[optPBE-vdW] antiperovskite Fe3NiN, Pd(Ni) defect, 1 out of 8: density of states within about 0.4 eV of the Fermi energy = 1.171 states/eV per atom, near-EF spin polarization = -36.88 %, net spin magnetisation per cell = 52.06 μ_B, highest spin moment of any atom = 2.057 μ_B
[PBEsol+DMFT] Mg2InRu3Co6C3 (#12): largest persistent d-electron local moment in the paramagnet = 0.523 μ_B, largest instantaneous d-shell magnetic moment = 1.483 μ_B, quasiparticle mass enhancement 1/Z = 1.922
[DFT (PBEsol)] HfWO4, (100) surface slab, ~10 Å slab cut parallel to the {110} planes of the tetragonal parent structure: density of states within about 0.2 eV of the Fermi energy = 0.439 states/eV per atom
[r2SCAN meta-GGA] Cd3ZnS4 (Pm), neutral Cd vacancy (site 2 of 6), 32-atom cell: average outward breathing displacement of the defect's nearest neighbours = -0.058 Å, maximum host-atom displacement Δr_max = 0.113 Å
[vdW-DF] SnPb3F12 (#123): average electron effective mass = 0.48 m₀
[PET-OMAD-S+D3(BJ) (machine-learned potential)] In2Ga2PSb3 (P3m1), neutral In-on-Ga antisite (next to 1 P and 3 Sb), 32-atom cell, from the pure elements: formation energy = 0.3 eV
[DFT (PBEsol)] Li2MgZrSe2S2 (P2/m): hole conductivity effective mass (directional harmonic mean) = 0.486 m₀, isotropic shear modulus μ (Hill approximation) = 33.14 GPa, E_VRH = 81.89 GPa, maximum zone-centre phonon frequency ω_max of the modelled cell = 365.4 cm⁻¹, alloy formation enthalpy from the P2/m parent compounds Li2MgZrSe4 and Li2MgZrS4 = 20.58 meV atom⁻¹, Poisson's ratio (Hill) = 0.235
[DFT (PBEsol)] tantalum carbosulfide (Ta2CS2), Vac(C)^0 defect in a sheet, calculated in a cell of 35 atoms: density of states within about 0.4 eV of the Fermi energy = 0.325 states/eV per atom
[r2SCAN+SOC] ordered Ba0.5Ca0.5N2 (#5), Ca(Ba)^0 defect, calculated in a cell of 24 atoms: density of states within about 0.4 eV of the Fermi energy = 0.473 states/eV per atom
[optB88-vdW] 2H-tungsten telluride, Bi(Te) defect, 1 out of 16: substitution energy = 1.6 eV
[DFT (PBEsol)] ordered K0.5Li0.5NbO3 (#146): total (electronic + ionic) dielectric constant = 15
[DFT (PBEsol)] K2MgC2O6 (#166), Vac(O)^0 defect, calculated in a cell of 33 atoms: average outward breathing displacement of the defect's nearest neighbours = -0.185 Å, maximum host-atom displacement Δr_max = 0.195 Å
[r2SCAN+rVV10] W2Ru3Ir3 (#187), Hf(W) defect (site 1 of 2), 1 out of 6 (remark: doubtful: it includes the strain energy of another functional's geometry): substitution energy = -0.9 eV
[r2SCAN meta-GGA] MgScPtCu (#216), Vac(Pt)^0 defect, calculated in a cell of 32 atoms: average outward breathing displacement of the defect's nearest neighbours = -0.016 Å, maximum host-atom displacement Δr_max = 0.055 Å
[DFT (PBEsol)] CrB-type niobium monoboride: density of states within about 0.4 eV of the Fermi energy = 0.241 states/eV per atom
[DFT (PBEsol)] CdZn4S2Se3 (R3m) (remark: without LO-TO splitting): highest optical phonon frequency at Γ = 330 cm⁻¹
[HSE06 hybrid DFT] AgBSe2, (110) surface slab, around 8 Å in thickness, indices relative to the ordered structure's axes, outermost Se exchanged for S: calculated bandgap energy = 2.7 eV
[HSE06 hybrid DFT] NbRu3Ni2Al4 (Amm2): calculated bandgap energy = 0.0 eV
[PBEsol+DMFT] LuCoH3 (#63), (100) facet, 7.1 Å slab: largest persistent d-electron local moment in the paramagnet = 0.432 μ_B, largest instantaneous d-shell magnetic moment = 1.457 μ_B
[TASK] Ni2Se3 (R-3c), neutral Ni vacancy, 30-atom cell: density of states within about 0.4 eV of the Fermi energy = 0.567 states/eV per atom
[rMS-RPBEl] Pt3Al (I4/mcm), Pb substituting for Al, 1 in 8: density of states within about 0.4 eV of the Fermi energy = 0.505 states/eV per atom
[HSE06 hybrid DFT] alpha′-Ag3In, Lu(Ag) defect, 1 out of 24 (remark: doubtful): substitution energy = -0.7 eV
[r2SCAN meta-GGA] niobium(IV) selenide (NbSe2) (#194), S(Se) defect (site 2 of 2), 1 out of 32 (remark: doubtful: the cells may differ in a second way, such as a distortion that only some of them made, so their differences needn't come from the stated change): density of states within about 0.4 eV of the Fermi energy = 0.569 states/eV per atom
[r2SCAN meta-GGA] stannite Cu2CdSiTe4 (I-42m), V substituting for Cd, 1 in 4 (remark: doubtful: the run may have ended in a false, metastable or unconverged electronic or spin state): substitution energy = 0.9 eV
[r2SCAN+SOC] Y2ScTe2 (P4/mbm), (101) surface, 12.4 Å film: work function Φ = 3.3 eV
[DFT (PBEsol)] BeCdSi2P4 (#82): ΔHf = -0.3 eV atom⁻¹
[HISS] IrCo3Ni2 (P3m1), (11-20) surface, 6.4 Å film: density of states within about 0.2 eV of the Fermi energy = 0.171 states/eV per atom, near-EF spin polarization = 23.40 %
[MS-B86bl] MgRhCoSi (#216), Co(Mg)^0 defect, 32-site supercell, all Δμ = 0 relative to the elemental phases (remark: doubtful: it includes the strain energy of another functional's geometry): formation energy = 0.5 eV
[AM05] ordered CsLi2As0.5Sb0.5 (#25), Vac(Cs)^0 defect (16-fold site), 32-site supercell, all Δμ = 0 relative to the elemental phases (remark: doubtful: it includes the strain energy of another functional's geometry): formation energy = 1.4 eV
[DFT-LDA] MoMnGaC (#164) (remark: doubtful: it includes the strain energy of another functional's geometry): ΔHf = -0.2 eV atom⁻¹
[DFT (PBEsol)] ordered PtGe0.5Si0.5 (#51), (100) facet, 7.3 Å slab: specific surface energy = 0.8 J m⁻²
[PBEsol+DMFT] Ti4Cu5Ag (#65): largest persistent d-electron local moment in the paramagnet = 0.439 μ_B, largest instantaneous d-shell magnetic moment = 1.719 μ_B, quasiparticle mass enhancement 1/Z = 1.433